Simulation summary

LiAuNb in Cmme
functional: SevenNet-0 (machine-learned potential)
remark: doubtful: it relaxed to a cell whose proportions differ from the given one's by over 8%
bulk modulus: 70 GPa